Calculated properties

Pb3Hf2O7 (space group I4/mmm)
functional: PBE
CBM effective mass: 0.40 m0

orthorhombic Cd$_{2}$ZnF$_{6}$ (space group Immm, orthorhombic)
functional: PBEsol
CBM effective mass: 0.37 m0

2H-WSe2 (space group P63/mmc), -1% biaxial strain in the (0001) plane
functional: GLLB-SC
CBM effective mass: 0.43 m0

rhombohedral LuGa$_{2}$AlS$_{6}$ (space group R3, rhombohedral)
functional: LDA
CBM effective mass: 0.19 m0